## La6Sb3As2Se (C2/m)
r2SCAN+rVV10 results
EF-referenced center of mass of the occupied Se 4p partial DOS: -4.05 eV

## V2Fe3 (I4/mmm)
r2SCAN results
mean Bader basin volume V_Bader of V: 10.5 Å^3
mean Bader basin volume V_Bader of Fe: 13.7 Å^3

## orthorhombic Y3Si5 (Fdd2)
r2SCAN results
mean imaginary part of the interband dielectric function from 800 to 2500 nm: 31

## orthorhombic MnCu14Si (Amm2)
r2SCAN results
net magnetization: 0.00 μB per atom